Simulation summary

compound; case; functional; remark; dipolar ⁹³Nb hyperfine coupling T (A∥ = A_iso + 2T) [MHz]
baddeleyite-type HfO2; La–Nb complex (La_Hf–Nb_Hf), charge -1, spin 1/2, about C1 symmetry, nucleus: Nb with 7 O at 1.97 to 2.27 Å, part of the defect and with the most spin; DD-PBE0 on HSE06 geometries; "transition-metal guests' couplings missed their lab check; the orbital term is left out, and may be large"; -100